First-principles data

Task: estimate the PBE+D3(BJ) result for Bi3Te2Se (space group P3m1) (-2.4% biaxial (0001) strain at constant perpendicular cell length).
Answer: ⟨d_NN⟩ 3.018 Å, min. Bi–1NN distance 2.876 Å and maximum first-shell Bi–neighbour separation r_max 3.220 Å

Task: estimate the DFT (PBEsol) result for Ru4GeSi3 (space group R3) (+4.5% uniaxial strain along [0001], other dimensions held).
Answer: ⟨d_NN⟩ 2.406 Å, min. Ge–1NN distance 2.487 Å and maximum first-shell Ge–neighbour separation r_max 3.002 Å

Q: What does DFT (PBE) give for PrCo2Si2 (space group I4/mmm) (with the lattice vectors of PrAg2Si2)?
A: The ⟨d_NN⟩ is 2.573 Å and the average distance from the Co site to its 4 nearest neighbors is 2.358 Å.

Task: estimate the DFT (PBEsol) result for Fe9PtPdNi (space group Amm2) (-4.5% biaxial (100) strain at constant perpendicular cell length).
Answer: ⟨d_NN⟩ 2.394 Å, min. Fe–1NN distance 2.357 Å and maximum first-shell Fe–neighbour separation r_max 2.554 Å

Task: estimate the DFT (PBE) result for Ba2ZrPbO6 (space group P4/mmm) (with the lattice vectors of Ba2TiPbO6).
Answer: ⟨d_NN⟩ 2.257 Å and average distance from the Zr site to its 6 nearest neighbors 2.084 Å

Q: What does DFT (PBE) give for calcite-type GaBO3 (space group R-3c) (+3% biaxial strain in the (0001) plane, other dimensions held)?
A: The ⟨d_NN⟩ is 1.536 Å, the min. B–1NN distance is 1.401 Å and the maximum first-shell B–neighbour separation r_max is 1.401 Å.

Task: estimate the rev-vdW-DF2 result for Ge8S3Se4Te (space group Pm) (shear strain of +1.5% between the [001] and [010] directions).
Answer: ⟨d_NN⟩ 2.533 Å, min. Ge–1NN distance 2.437 Å and maximum first-shell Ge–neighbour separation r_max 2.811 Å

Q: What does DFT (PBE) give for Zn3Ge3P4Br4 (space group Imm2) (on the lattice of Zn3Ge3P4Cl4)?
A: The ⟨d_NN⟩ is 2.439 Å and the average Br-site bond length (first coordination sphere) is 2.760 Å.

Q: What does DFT (PBEsol) give for ordered Ta0.5Nb0.5C (space group P-6) (-2.4% biaxial (0001) strain at constant perpendicular cell length) (remark: doubtful: the cell may not be fully relaxed)?
A: The ⟨d_NN⟩ is 2.133 Å, the min. Ta–1NN distance is 2.123 Å and the maximum first-shell Ta–neighbour separation r_max is 2.150 Å.

Q: What does DFT (PBEsol) give for alpha-cristobalite GeO2 (+1.6% biaxial (110) strain at constant perpendicular cell length)?
A: The ⟨d_NN⟩ is 1.753 Å, the min. O–1NN distance is 1.753 Å and the maximum first-shell O–neighbour separation r_max is 1.757 Å.

Task: estimate the DFT (PBEsol) result for PtFe (space group P4/mmm) (with the lattice vectors of NiFe).
Answer: ⟨d_NN⟩ 2.474 Å and average distance from the Pt site to its 12 nearest neighbors 2.480 Å

Task: estimate the DFT (r2SCAN) result for Ga4Sb3P (space group P-43m) (on the lattice of In4Sb3P).
Answer: ⟨d_NN⟩ 2.699 Å and average distance from the Ga site to its 4 nearest neighbors 2.770 Å

Task: estimate the DFT (PBE) result for ordered Hf0.5Zr0.5O2 (space group I41/a) (shear strain of +4.5% between the [110] and [001] directions).
Answer: ⟨d_NN⟩ 2.063 Å, min. Hf–1NN distance 2.076 Å and maximum first-shell Hf–neighbour separation r_max 2.098 Å

Q: What does DFT-LDA give for BaCaTi2O6 (space group P4/mmm) (+2.4% biaxial (110) strain at constant perpendicular cell length)?
A: The ⟨d_NN⟩ is 2.109 Å, the min. Ba–1NN distance is 2.743 Å and the maximum first-shell Ba–neighbour separation r_max is 2.869 Å.

Q: What does DFT (PBEsol) give for HfVN2F2 (space group Pm) (shear strain of +2.25% between the [100] and [010] directions)?
A: The ⟨d_NN⟩ is 1.967 Å, the min. Hf–1NN distance is 2.007 Å and the maximum first-shell Hf–neighbour separation r_max is 2.247 Å.

Q: What does DFT (PBE) give for ordered CrSe0.5Te0.5 (space group P3m1) (with the lattice vectors of Mn2SeTe)?
A: The ⟨d_NN⟩ is 2.736 Å and the average distance from the Cr site to its 7 nearest neighbors is 2.795 Å.

Task: estimate the rVV10 result for GeGa2Te4 (space group R-3m) (with the lattice vectors of GeSb2Te4).
Answer: ⟨d_NN⟩ 2.925 Å and average distance from the Ga site to its 6 nearest neighbors 3.051 Å

Task: estimate the DFT (PBE) result for NiPtSe2 (space group P-3m1) (with the lattice vectors of ZnPtSe2).
Answer: ⟨d_NN⟩ 2.690 Å and average distance from the Ni site to its 8 nearest neighbors 2.708 Å

Task: estimate the DFT (r2SCAN) result for Ba3ZrTi2O9 (space group Cmm2) (+1.6% biaxial (100) strain at constant perpendicular cell length).
Answer: ⟨d_NN⟩ 2.130 Å, min. Zr–1NN distance 2.093 Å and maximum first-shell Zr–neighbour separation r_max 2.144 Å

Task: estimate the DFT (PBEsol) result for Ti3Co2NiSi3 (space group Amm2) (ε = +3% along [100], all other strain components zero).
Answer: ⟨d_NN⟩ 2.407 Å, min. Ti–1NN distance 2.574 Å and maximum first-shell Ti–neighbour separation r_max 3.098 Å

Task: estimate the DFT (PBEsol) result for a sheet of BiBr3.
Answer: ⟨d_NN⟩ 2.867 Å, vertical distance between the top and bottom atoms 3.332 Å, unit cell dimension a 7.209 Å and average distance from the Br site to its 2 nearest neighbors 2.867 Å

Q: What does DFT (PBE) give for a sheet of Bi2Ga2SeS3Te2?
A: The ⟨d_NN⟩ is 2.531 Å, the vertical distance between the top and bottom atoms is 8.069 Å, the unit cell dimension a is 3.942 Å, the unit cell dimension b is 6.607 Å and the average distance from the Ga site to its 3 nearest neighbors is 2.436 Å.

Task: estimate the DFT (PBEsol) result for Co4OsN4 (space group P-43m) (with the lattice vectors of Mg4OsN4).
Answer: ⟨d_NN⟩ 2.044 Å and average Co-site bond length (first coordination sphere) 2.220 Å

Task: estimate the DFT (PBEsol) result for CoNiSi4 (space group R-3m) (+1% biaxial (10-10) strain at constant perpendicular cell length).
Answer: ⟨d_NN⟩ 2.304 Å, min. Co–1NN distance 2.294 Å and maximum first-shell Co–neighbour separation r_max 2.314 Å